orthorhombic LuNiGa4 (Cmcm, No. 63)
functional: r2SCAN
elastic modulus c11: 173 GPa
elastic modulus c12: 52.4 GPa
elastic modulus c13: 87.9 GPa
elastic modulus c22: 202 GPa
elastic modulus c23: 62.5 GPa
elastic modulus c33: 146 GPa

Y4CuS3 (Cmmm)
functional: r2SCAN
energy width ΔE of the hyperbolic window: 0.00 eV
absorptive part ε_2 of the interband dielectric function averaged from 800 to 2500 nm: 24

C6H13Cl2CoN5O4 (P-1)
functional: r2SCAN+rVV10
effective electron mass in the a direction: 5.3 m0

filled skutterudite Co4GaSb12
functional: r2SCAN
enthalpy of formation: -0.1 eV atom⁻¹

tetragonal Ta5Cu4Ge4 (I4/m, No. 87)
functional: r2SCAN
average atomic basin volume of tantalum from Bader analysis: 15.6 Å³
average atomic basin volume of copper from Bader analysis: 12.0 Å³
average atomic basin volume of germanium from Bader analysis: 16.7 Å³

tetragonal NaLiS (P4/nmm, No. 129)
functional: GW (G0W0@r2SCAN)
calculated bandgap: 5.3 eV

AlSnS2 (P3m1)
functional: r2SCAN+rVV10
bandgap calculated with spin–orbit coupling (SOC): 0.00 eV

eta-Mo6Fe6C
functional: r2SCAN
average volume per atom: 13 Å³/atom

monoclinic CsKNaCl3 (P21/m, No. 11)
functional: r2SCAN+rVV10 shifted to the HSE06 gap
photon energy at which the direct absorption coefficient reaches 1 μm⁻¹: 6.25 eV
calculated optical absorption onset relative to E_g: 0.19 eV
photon energy at which the direct absorption coefficient reaches 10 μm⁻¹: 7.15 eV
direct absorption coefficient at 589 nm: 0.00 per μm
ideal PCE at 0.5 μm absorber thickness (direct transitions only): 0.0 %

Ca3Hf2ZrAs6 (C2/m)
functional: r2SCAN
free-carrier plasma frequency: 2.04 eV
rms band velocity at the Fermi level: 5.68 ×10⁵ m/s
product of resistivity and mean free path: 68.7 ×10⁻¹⁶ Ω m²
minimum plasma frequency: 1.76 eV
ħω_p (max): 2.18 eV
electrical resistivity times electron mean free path (ρ·λ) for transport along the best axis: 61.3 ×10⁻¹⁶ Ω m²

triclinic Ag6CuF12 (P-1, No. 2)
functional: r2SCAN+U
magnetic moment per atom: 0.0 μ_B/atom

tetragonal Ti2WCo (P4/mmm, No. 123)
functional: r2SCAN
CIELAB lightness: 79
CIE a*: 0.00
CIELAB b* (+ yellow, − blue): 1
C*: 1

orthorhombic Cs3Cu2Cl7 (Ccce, No. 68)
functional: r2SCAN+U+rVV10
E_hull: 3 meV/atom
density: 3.77 g/cm^3

orthorhombic Zr2Zn3Ga3 (Pmmm, No. 47)
functional: r2SCAN
absorptive part ε_2 of the interband dielectric function averaged from 800 to 2500 nm: 12

tetragonal Zr5Rh4Zn (P4/mmm, No. 123)
functional: r2SCAN
average volume per atom: 18 Å³/atom

orthorhombic TlErF4 (Cmcm, No. 63)
functional: r2SCAN
enthalpy of formation: -3.6 eV atom⁻¹

hexagonal Mg6RuTe2 (P-62m, No. 189)
functional: r2SCAN
shortest Mg–Ru distance: 2.68 Å
shortest Mg–Te distance: 3.02 Å

orthorhombic SrAu4Si (Cmcm, No. 63)
functional: r2SCAN
optical absorption per unit volume of a small spherical particle in water between 400 and 700 nm: 25 μm²/μm³
optical absorption per unit volume of a small spherical particle in water between 700 and 1350 nm: 4.0 μm²/μm³

monoclinic ordered TiTe1.5Se0.5 (Pm, No. 6)
functional: r2SCAN+rVV10
DOS at E_F with SOC: 0.36 per eV per atom

C10H7BrClNO (P-1)
functional: r2SCAN+rVV10
electron band mass: 7.50 m0

monoclinic Ni2Rh2Zn3 (C2/m, No. 12)
functional: r2SCAN
EFG V_zz (Ni): -2.10 ×10²¹ V/m²
nickel electric field gradient (EFG) asymmetry parameter: 0.25
absolute value of the nuclear quadrupole coupling constant of nickel: 8.23 MHz
Ni NQR frequency ν_NQR (highest line): 4.15 MHz
EFG V_zz (Rh): -2.63 ×10²¹ V/m²
rhodium electric field gradient (EFG) asymmetry parameter: 0.63

monoclinic Rb2Co3F8 (C2/m, No. 12)
functional: r2SCAN+U
effective density of states in the valence band at 300 K: 4.1e+20 cm⁻³
energy offset ΔE to the next same-spin valence band: 0.03 eV
E_VBM − E_VBM(opposite spin): 0.69 eV

tetragonal CaRu2GaP (I4mm, No. 107)
functional: r2SCAN
3p-projected electron count per P site in the occupied bands: 3.5
occupied P 3p band center relative to the Fermi level: -4.61 eV

triclinic V5W(PO4)6 (P1, No. 1)
functional: r2SCAN+U
m(W): -0.43 μ_B

tetragonal Mn3Co (P4/mmm, No. 123)
functional: r2SCAN
rigidity modulus: 72.0 GPa
elastic modulus (E): 176 GPa
transverse contraction ratio: 0.22
density: 7.19 g/cm^3
B: 105 GPa
universal elastic anisotropy index: 2.4

monoclinic Hg4GeS6 (Cc, No. 9)
functional: r2SCAN+rVV10
shortest Ge–S distance: 2.19 Å
shortest Hg–S distance: 2.51 Å

orthorhombic La2TaNbN5 (Cmc21, No. 36)
functional: r2SCAN
ρλ along the worst axis: 55.3 ×10⁻¹⁶ Ω m²

orthorhombic V5FeRu6 (Cmmm, No. 65)
functional: r2SCAN
free-carrier plasma frequency: 4.33 eV
rms band velocity at the Fermi level: 3.29 ×10⁵ m/s
product of resistivity and mean free path: 9.44 ×10⁻¹⁶ Ω m²
minimum plasma frequency: 4.25 eV
ħω_p (max): 4.44 eV
electrical resistivity times electron mean free path (ρ·λ) for transport along the best axis: 8.76 ×10⁻¹⁶ Ω m²

orthorhombic IrPd5Al6 (Immm, No. 71)
functional: r2SCAN
free-carrier plasma frequency: 5.85 eV
rms band velocity at the Fermi level: 7.11 ×10⁵ m/s
product of resistivity and mean free path: 10.9 ×10⁻¹⁶ Ω m²
minimum plasma frequency: 5.45 eV
ħω_p (max): 6.11 eV
electrical resistivity times electron mean free path (ρ·λ) for transport along the best axis: 9.59 ×10⁻¹⁶ Ω m²

monoclinic Sc4Ti2Ga3N3 (C2/c, No. 15)
functional: r2SCAN
calculated bandgap: 0.0 eV

NiNbO4 (P2/c)
functional: r2SCAN+U
incompressibility: 179 GPa

orthorhombic Sr2Y2Cu2O7 (Ima2, No. 46)
functional: r2SCAN+U
shortest Cu–O distance: 1.91 Å
shortest Y–O distance: 2.15 Å
shortest Sr–O distance: 2.59 Å